{"formula": "ZnLi2SiS4 (100)", "sg": "I-4", "case": "5.5 Å slab", "xc": "DFT-r2SCAN", "specific surface energy [J/m^2]": 0.58}
{"formula": "Be2SSe", "sg": "P-4m2", "xc": "HSE12", "theoretical maximum gap around the Fermi energy [eV]": 3.717, "theoretical energy of the lowest unoccupied state relative to the highest occupied state [eV]": 3.717}
{"formula": "GaZnAg3Mg (001)", "sg": "P2_1/m", "case": "8.9 Å slab", "xc": "DFT-HSE06", "density of states within about 0.2 eV of the Fermi energy [states/eV per atom]": 0.232}
{"formula": "WV2SiGe5", "sg": "P1", "xc": "DFT-r2SCAN", "density [g cm⁻³]": 8.707, "mean NN distance [Å]": 2.547, "lattice constant a [Å]": 4.767, "unit cell dimension b [Å]": 4.771, "c lattice constant [Å]": 6.547, "average distance between Si and its 10 nearest neighbours [Å]": 2.671}
{"formula": "InY2LaO", "sg": "P4/mmm", "case": "neutral antisite La on the In sublattice, 30-site supercell, all Δμ = 0 relative to the elemental phases", "xc": "DFT-PBEsol", "defect formation enthalpy ΔH_f [eV]": 2.47}
{"formula": "FrSeO2F (010)", "sg": "P2_1/m", "case": "9.9 Å slab", "xc": "DFT-PBEsol", "theoretical lowest direct band-gap energy E_dir [eV]": 3.166}
{"formula": "Co3Fe", "sg": "Pm-3m", "xc": "AM05", "remark": "doubtful: it includes the strain energy of another functional's geometry", "ΔE_mix vs. Fm-3m Fe and Fm-3m Co [meV/atom]": -3.188}
{"formula": "Hg3MgTe4", "sg": "Pmn2_1", "case": "neutral antisite Te on the Hg sublattice (site 2 of 2), 32-site supercell, all Δμ = 0 relative to the elemental phases", "xc": "DFT-r2SCAN", "defect formation enthalpy ΔH_f [eV]": 1.68}
{"formula": "AlB2N2P", "sg": "P3m1", "case": "Si at the N position (site 2 of 4), 6.25% Si doping", "xc": "MGGAC", "density of states within about 0.4 eV of the Fermi energy [states/eV per atom]": 0.077}
{"formula": "UOs2", "sg": "P63/mmc", "case": "(10-10) surface, 9.3 Å film", "xc": "DFT-HSE06", "remark": "doubtful: it includes the strain energy of another functional's geometry", "specific surface energy [J/m^2]": 2.70}
{"formula": "YCu4As2", "sg": "P42/mnm", "case": "(100) surface, 11.0 Å film", "xc": "N12", "theoretical energy gap [eV]": 0.00}
{"formula": "Ni3Rh (001)", "sg": "Pmmn", "case": "8.8 Å slab", "xc": "DFT-HSE06", "theoretical energy gap [eV]": 0.00}
{"formula": "TiNb2Mo", "sg": "Fm-3m", "case": "(110) surface, 6.8 Å film", "xc": "DFT-r2SCAN", "theoretical energy gap [eV]": 0.00}
{"formula": "Ti5MoCu2", "sg": "I4/mmm", "case": "neutral Cu vacancy, 32-atom cell", "xc": "DFT-r2SCAN", "density of states within about 0.4 eV of the Fermi energy [states/eV per atom]": 1.273}
{"formula": "Y2SnS", "sg": "I41/amd", "xc": "DFT-PBEsol", "elastic constant C33 [GPa]": 193.0, "elastic constant C44 [GPa]": 21.55, "highest phonon frequency at q = 0 for the cell used in the calculation [1/cm]": 267.6, "isotropic Poisson ratio (VRH)": 0.272, "v_L (polycrystal) [km s⁻¹]": 4.761, "S-wave velocity of the polycrystalline material [km s⁻¹]": 2.665}
{"formula": "Ti6C5O", "sg": "C2/m", "case": "neutral missing C atom (site 3 of 3), 36 atoms/cell", "xc": "HISS", "density of states within about 0.4 eV of the Fermi energy [states/eV per atom]": 0.189}
{"formula": "La4CaSe5", "sg": "I4/m", "case": "Cl at the Se position (next to 1 Ca and 5 La), 1 in every 15 substituted", "xc": "N12", "density of states within about 0.4 eV of the Fermi energy [states/eV per atom]": 0.866}
{"formula": "BaO4", "sg": "C2/c", "xc": "SevenNet-0 (machine-learned potential)", "remark": "doubtful: it relaxed to a cell whose proportions differ from the given one's by over 8%", "min. optical phonon freq. at Γ (imag. as negative) [1/cm]": 36.60}
{"formula": "Al2Cr2V3 (10-11)", "sg": "R-3m", "case": "14.3 Å slab", "xc": "DFT-PBEsol", "remark": "doubtful", "magnetic moment per atom [μB/atom]": 0.26}
{"formula": "Hf4CuZn", "sg": "P4/mcc", "xc": "DFT-HSE06", "theoretical energy gap [eV]": 0.00}
{"formula": "NpOS", "sg": "P4/nmm", "case": "As at the S position, 1 in every 8 substituted", "xc": "DFT-PBEsol", "remark": "doubtful", "density of states within about 0.4 eV of the Fermi energy [states/eV per atom]": 1.732, "degree of spin polarisation around E_F [%]": 96.87}
{"formula": "Co3TaTi2 (001)", "sg": "Imma", "case": "11.8 Å slab", "xc": "DFT-PBEsol", "specific surface energy [J/m^2]": 2.55}
{"formula": "Nb5Si3", "sg": "Fmmm", "case": "Mn at the Nb position (4-fold site), 1 in every 20 substituted", "xc": "HSE03", "density of states within about 0.4 eV of the Fermi energy [states/eV per atom]": 0.334, "degree of spin polarisation around E_F [%]": 12.14, "net spin magnetisation per cell [μB]": 3.175, "largest on-site spin moment [μB]": 3.620}
{"formula": "Sn3In5Au4", "sg": "R3m", "case": "Cd at the In position (site 1 of 5), 20% Cd doping", "xc": "DFT-r2SCAN", "lattice constant a [Å]": 4.652, "c lattice constant [Å]": 46.07, "avg. dopant–NN distance (4 neighbors) [Å]": 2.877, "change in average atomic volume [%]": -1.004}
{"formula": "MoW4TaN6", "sg": "P3m1", "case": "neutral missing W atom (site 4 of 4), 48 atoms/cell", "xc": "HISS", "density of states within about 0.4 eV of the Fermi energy [states/eV per atom]": 0.423}
{"formula": "BiAuCs2", "sg": "Cmcm", "xc": "TPSSh", "theoretical maximum gap around the Fermi energy [eV]": 1.691, "theoretical energy of the lowest unoccupied state relative to the highest occupied state [eV]": 1.691}
{"formula": "Ta9Nb2", "sg": "C2/m", "case": "(001) surface, 10.9 Å film", "xc": "r2SCAN+SOC", "workfunction [eV]": 3.75}
{"formula": "Al3PtRhRu", "sg": "Amm2", "case": "neutral missing Al atom (next to 6 Al, 2 Pt, 2 Rh and 4 Ru), 24 atoms/cell", "xc": "DFT-r2SCAN", "mean outward displacement of first-shell atoms from the defect site [Å]": -0.013, "greatest distance moved by any host atom [Å]": 0.061}
{"formula": "BaPdCuSb2", "sg": "P4/nmm", "xc": "DFT (LDA)", "density of states within about 0.4 eV of the Fermi energy [states/eV per atom]": 0.401}
{"formula": "Y8P3Se4S", "sg": "R-3m", "case": "Sc at the Y position (next to 2 P, 1 S and 3 Se), 1 in every 16 substituted", "xc": "BEEF-vdW", "density of states within about 0.4 eV of the Fermi energy [states/eV per atom]": 0.365}
{"formula": "Ir2TaZrSi2", "sg": "P2_1/m", "case": "Ge at the Si position (9-fold site), 1 in every 8 substituted", "xc": "DFT-HSE06", "substitutional energy [eV]": 0.90}
{"formula": "ScZr4Co5", "sg": "P4/mmm", "case": "(110) surface, 8.9 Å film", "xc": "DFT-HSE06", "remark": "doubtful", "workfunction [eV]": 3.95}